DFT-r2SCAN gives BaLaAlTiO6 [Pmmm] a K_0 of 192 GPa.
DFT-r2SCAN gives MoPt₃ [No. 12] a K_0 of 286 GPa.